When PrCo2Si2 (I4/mmm) is calculated with HSEsol, the density of states N(E) averaged over approximately EF ± 0.2 eV is 0.266 states/eV per atom, the spin polarisation of the electronic states near the Fermi level is 8.32 % and the highest spin moment of any atom is 1.976 μB.
We ran DFT (r2SCAN) on the (0 0 1) surface plane of C1 N2 Zr8 (C2/m) (4.9 Å film) and found that its density of states N(E) averaged over approximately EF ± 0.2 eV is 1.054 states/eV per atom.
We ran optB88-vdW on Ga3 Pd1 Sc4 (P4/mmm) and found that its density of states N(E) averaged over approximately EF ± 0.2 eV is 0.475 states/eV per atom.
When the (1 0 0) surface plane of Al4 Co1 Ru3 (I4/mmm) (4.2 Å film) is calculated with vdW-DF-cx, the density of states N(E) averaged over approximately EF ± 0.2 eV is 1.230 states/eV per atom, the spin polarisation of the electronic states near the Fermi level is -30.52 % and the highest spin moment of any atom is 1.209 μB.